DFT results

Compound, Symmetry, Theory, Result
C4H2N3O4Rb, No. 14, r2SCAN+rVV10 shifted to the HSE06 gap, direct-transition absorption onset at α = 1 × 10⁴ cm⁻¹ 5.16 eV; calculated energy difference ΔE (absorption onset minus band gap) 0.15 eV; direct-transition absorption onset at α = 10 × 10⁴ cm⁻¹ 5.31 eV; absorption coefficient at 589 nm from direct transitions 0.00 per μm; theoretical maximum power conversion efficiency of a 0.5 μm thick solar cell from direct absorption 0.0 %
Sc6Al2N, No. 225, r2SCAN, Sc 3d PDOS at E_F (states/eV/Sc atom) 1.14; Al 3p PDOS at E_F (states/eV/Al atom) 0.20; N 2p PDOS at E_F (states/eV/N atom) 0.12